Calculated properties

With GGA-PBE, we obtain for substitutional zinc on the mercury site (ZnHg) in defect chalcopyrite HgGa2S4 [I-4] (1-in-5 replacement) a substitution energy of -1.2 eV.
Calculations on substitutional arsenic on the carbon site (AsC) in zinc-blende GeC [F-43m] (1-in-16 replacement) with GGA-PBE yield a substitution energy of 2.3 eV.
Calculations on Ge substituting for P in B3N2P [P3m1] (1 in 4) with r²SCAN yield a substitution energy of 2.4 eV.
Calculations on substitutional cadmium on the indium site (CdIn) (next to 1 P and 3 Sb) in trigonal In3PSb2 [P3m1] (1-in-12 replacement) with PET-MAD-S 1.6 (machine-learned potential) yield a substitution energy of 0.5 eV.
With MACE-MPA-0 (machine-learned potential), we obtain for C substituting for N in willemite-II Si3N4 [I-43d] (1 in 16) a substitution energy of 2.5 eV.
With GGA-PBE, we obtain for substitutional arsenic on the silicon site (AsSi) (next to 3 C) in rhombohedral CSi3 [R3m] (1-in-21 replacement) a substitution energy of 1.0 eV.
With PBE+D3(BJ), we obtain for Se substituting for Te in HfSiTe [P4/nmm] (1 in 8) a substitution energy of -0.8 eV.
With LDA, we obtain for substitutional indium on the tungsten site (InW) (site 3 of 3) in trigonal TaW3S4Se4 [P3m1] (1-in-9 replacement) (remark: doubtful: it includes the strain energy of another functional's geometry) a substitution energy of 4.3 eV.
With GGA-PBE, we obtain for substitutional zinc on the indium site (ZnIn) in cubic AuInGa [F-43m] (1-in-8 replacement) (remark: doubtful: it includes the strain energy of another functional's geometry) a substitution energy of 0.1 eV.
With r²SCAN, we obtain for substitutional antimony on the tantalum site (SbTa) in orthorhombic TaWN2 [Pmm2] (1-in-8 replacement) (remark: doubtful: it includes the strain energy of another functional's geometry) a substitution energy of 5.6 eV.
Calculations on As substituting for Se (site 2 of 2) in a sheet of Al6Te2SSe3 (1 in 9) with GGA-PBE (remark: doubtful: it includes the strain energy of another functional's geometry) yield a substitution energy of 1.7 eV.
With GGA-PBE, we obtain for Te substituting for S (site 5 of 6) in MgZn2S3 [P3m1] (1 in 24) (remark: doubtful: it includes the strain energy of another functional's geometry) a substitution energy of 1.8 eV.
Calculations on substitutional boron on the germanium site (BGe) in trigonal GeSi2C2Sn [P3m1] (1-in-4 replacement) with PET-OMat-S (machine-learned potential) yield a substitution energy of -1.1 eV.
Calculations on In substituting for Cd in CdMgS2 [P3m1] (1 in 9) with GGA-PBE (remark: doubtful: it includes the strain energy of another functional's geometry) yield a substitution energy of 1.2 eV.
Calculations on substitutional gallium on the germanium site (GaGe) (site 2 of 4) in orthorhombic Ge2Si3 [Imm2] (1-in-12 replacement) with GGA-PBEsol (remark: doubtful) yield a substitution energy of 0.5 eV.
With MACE-MPA-0 (machine-learned potential), we obtain for substitutional silicon on the bismuth site (SiBi) in cubic YPtBi [F-43m] (1-in-8 replacement) a substitution energy of 0.4 eV.
With LDA, we obtain for substitutional bromine on the sulfur site (BrS) (site 2 of 4) in rhombohedral GeSb2S4 [R3m] (1-in-16 replacement) a substitution energy of 0.1 eV.
With MACE-MPA-0 (machine-learned potential), we obtain for substitutional oxygen on the nitrogen site (ON) (next to 3 Si and 1 Zn) in trigonal ZnSiN2 [P3m1] (1-in-18 replacement) a substitution energy of -0.6 eV.
With PBE+D3(BJ), we obtain for As substituting for Bi (site 1 of 2) in Bi2Sb2SeTe5 [Cm] (1 in 6) a substitution energy of 0.6 eV.
Calculations on substitutional copper on the zinc site (CuZn) (site 5 of 5) in monoclinic MgZn5O6 [Cm] (1-in-15 replacement) with revPBE+D3(BJ) (remark: doubtful: it includes the strain energy of another functional's geometry) yield a substitution energy of 3.0 eV.
Calculations on substitutional calcium on the copper site (CaCu) (site 1 of 3) in tetragonal Cu10Hg2Sb4S13 [I-42m] (1-in-10 replacement) with RPBE (remark: doubtful: it includes the strain energy of another functional's geometry) yield a substitution energy of -2.8 eV.
Calculations on substitutional zinc on the cobalt site (ZnCo) in fluorite-type CoSi2 [Fm-3m] (1-in-8 replacement) with r²SCAN (remark: doubtful) yield a substitution energy of 2.2 eV.
Calculations on substitutional iron on the cobalt site (FeCo) in CsCl-type CoSi [Pm-3m] (1-in-16 replacement) with rSCAN (remark: doubtful: it includes the strain energy of another functional's geometry) yield a substitution energy of -0.2 eV.
With r²SCAN, we obtain for substitutional magnesium on the titanium site (MgTi) in tetragonal TiSb2 [I4/mcm] (1-in-8 replacement) a substitution energy of 1.4 eV.